At the r2SCAN+rVV10 level, a Si atom occupying a C lattice site (next to 1 Nb and 5 Ti) in Ti3Nb2C4 [C2/m, monoclinic] (site fraction 1/12) shows an electronic density of states near the Fermi level (within about 0.4 eV) of 0.356 states/eV per atom.
According to MS0, a neutral Cu antisite on the Al site in CuAlGe [F-43m, cubic] (24-atom supercell) has an electronic density of states near the Fermi level (within about 0.4 eV) of 0.281 states/eV per atom.